{"compound": "short-circuited CoAl/PbZr0.5Ti0.5O3/CoAl (001) heterostructure with Co-terminated CoAl and with PbZr0.5Ti0.5O3 in the tetragonal P4mm phase", "system": "17 cation planes thick, ending in (Zr,Ti)O2, ordered alloy, CsCl-type CoAl strained to fit the film, abrupt single-domain model, planes counted from the interface that the polarization points away from", "method": "r²SCAN+rVV10", "remark": "not checked against measurements", "cation–anion polar displacement along the film normal in cation plane 1 [angstrom]": 0.32, "cation–anion polar displacement along the film normal in cation plane 2 [angstrom]": 0.39, "cation–anion polar displacement along the film normal in cation plane 3 [angstrom]": 0.32, "cation–anion polar displacement along the film normal in cation plane 4 [angstrom]": 0.42, "cation–anion polar displacement along the film normal in cation plane 5 [angstrom]": 0.32, "cation–anion polar displacement along the film normal in cation plane 6 [angstrom]": 0.42}
{"compound": "MFM capacitor at 0 V (ferroelectric: Pca21 Hf0.5Zr0.5O2 (111), both electrodes: Rh (111))", "system": "6 cation planes thick, ordered alloy, fcc Rh strained to fit the film, abrupt single-domain model, polarization counted from cubic fluorite, polarized from bottom to top, with one O vacancy just under cation plane 6 from the bottom (by its place in the cubic fluorite), on a site that is fourfold in the bulk, one per 45 Å², neutral cell, planes counted from the interface that the polarization points away from", "method": "r²SCAN+rVV10", "remark": "not checked against measurements", "cation–anion polar displacement along the film normal in cation plane 1 [angstrom]": 0.13, "cation–anion polar displacement along the film normal in cation plane 2 [angstrom]": 0.17, "cation–anion polar displacement along the film normal in cation plane 3 [angstrom]": 0.16, "cation–anion polar displacement along the film normal in cation plane 4 [angstrom]": 0.15, "cation–anion polar displacement along the film normal in cation plane 5 [angstrom]": 0.14, "cation–anion polar displacement along the film normal in cation plane 6 [angstrom]": 0.46}
{"compound": "a shorted capacitor of polar (Pca21) Hf0.5Zr0.5O2 (111) between Ru(0001) electrodes", "system": "6 cation planes thick, ordered alloy, hcp Ru strained to fit the film, abrupt single-domain model, polarization counted from cubic fluorite, with Mo in place of the metal of the electrode's first plane at its top interface, polarized away from the top interface, planes counted from the interface that the polarization points away from", "method": "r²SCAN+rVV10", "remark": "not checked against measurements", "cation–anion polar displacement along the film normal in cation plane 1 [angstrom]": 0.23, "cation–anion polar displacement along the film normal in cation plane 2 [angstrom]": 0.21, "cation–anion polar displacement along the film normal in cation plane 3 [angstrom]": 0.21, "cation–anion polar displacement along the film normal in cation plane 4 [angstrom]": 0.21, "cation–anion polar displacement along the film normal in cation plane 5 [angstrom]": 0.21, "cation–anion polar displacement along the film normal in cation plane 6 [angstrom]": 0.26}
{"compound": "a shorted capacitor of wurtzite Zn0.67Mg0.33O (0001) between B-ended TiB2(0001) electrodes", "system": "8 cation planes thick, ordered alloy with zigzag chains of the rarer cation, AlB2-type TiB2 strained to fit the film, abrupt single-domain model, planes counted from the interface that the polarization points away from", "method": "r²SCAN+rVV10", "remark": "not checked against measurements; the electrode is strained by up to 7.3%; an electrode reconstructed", "cation–anion polar displacement along the film normal in cation plane 1 [angstrom]": 0.61, "cation–anion polar displacement along the film normal in cation plane 2 [angstrom]": 0.66, "cation–anion polar displacement along the film normal in cation plane 3 [angstrom]": 0.66, "cation–anion polar displacement along the film normal in cation plane 4 [angstrom]": 0.66, "cation–anion polar displacement along the film normal in cation plane 5 [angstrom]": 0.66, "cation–anion polar displacement along the film normal in cation plane 6 [angstrom]": 0.66}
{"compound": "shorted parallel-plate capacitor made of (0001)-oriented WZ Ga0.67Sc0.33N and (111)-oriented, silicon-terminated CoSi2 electrodes", "system": "8 cation planes thick, ordered alloy with zigzag chains of the rarer cation, fluorite-type CoSi2 strained to fit the film, abrupt single-domain model, planes counted from the interface that the polarization points away from", "method": "r²SCAN+rVV10", "remark": "not checked against measurements", "cation–anion polar displacement along the film normal in cation plane 1 [angstrom]": 0.59, "cation–anion polar displacement along the film normal in cation plane 2 [angstrom]": 0.60, "cation–anion polar displacement along the film normal in cation plane 3 [angstrom]": 0.60, "cation–anion polar displacement along the film normal in cation plane 4 [angstrom]": 0.60, "cation–anion polar displacement along the film normal in cation plane 5 [angstrom]": 0.60, "cation–anion polar displacement along the film normal in cation plane 6 [angstrom]": 0.60}
{"compound": "wurtzite Al0.86Sc0.14N(0001) sandwiched between short-circuited Ti(0001) electrodes", "system": "film 8 cation planes thick, ordered alloy, zigzag chains of the rarer cation, hcp Ti coherently strained to the film, one domain, plane 1 next to the interface the polarization points away from", "method": "r²SCAN+rVV10", "remark": "not checked against measurements; an interface reacted", "cation–anion polar displacement along the film normal in cation plane 1 [angstrom]": 1.45, "cation–anion polar displacement along the film normal in cation plane 2 [angstrom]": 0.57, "cation–anion polar displacement along the film normal in cation plane 3 [angstrom]": 0.57, "cation–anion polar displacement along the film normal in cation plane 4 [angstrom]": 0.58, "cation–anion polar displacement along the film normal in cation plane 5 [angstrom]": 0.58, "cation–anion polar displacement along the film normal in cation plane 6 [angstrom]": 0.58}
{"compound": "Cr(001)/w-AlN(0001)/Cr(001) capacitor in short circuit", "system": "8 cation planes thick, bcc Cr strained to fit the film, abrupt single-domain model, planes counted from the interface that the polarization points away from", "method": "r²SCAN+rVV10", "remark": "not checked against measurements", "cation–anion polar displacement along the film normal in cation plane 1 [angstrom]": 0.57, "cation–anion polar displacement along the film normal in cation plane 2 [angstrom]": 0.58, "cation–anion polar displacement along the film normal in cation plane 3 [angstrom]": 0.59, "cation–anion polar displacement along the film normal in cation plane 4 [angstrom]": 0.59, "cation–anion polar displacement along the film normal in cation plane 5 [angstrom]": 0.59, "cation–anion polar displacement along the film normal in cation plane 6 [angstrom]": 0.59}
{"compound": "Ta(110)/w-Zn0.67Mg0.33O(0001)/Ta(110) capacitor in short circuit", "system": "8 cation planes thick, ordered alloy with zigzag chains of the rarer cation, bcc Ta strained to fit the film, single domain, planes counted from the interface that the polarization points away from", "method": "r²SCAN+rVV10", "remark": "not checked against measurements; an interface reacted", "cation–anion polar displacement along the film normal in cation plane 1 [angstrom]": 1.24, "cation–anion polar displacement along the film normal in cation plane 2 [angstrom]": 0.62, "cation–anion polar displacement along the film normal in cation plane 3 [angstrom]": 0.61, "cation–anion polar displacement along the film normal in cation plane 4 [angstrom]": 0.61, "cation–anion polar displacement along the film normal in cation plane 5 [angstrom]": 0.61, "cation–anion polar displacement along the film normal in cation plane 6 [angstrom]": 0.60}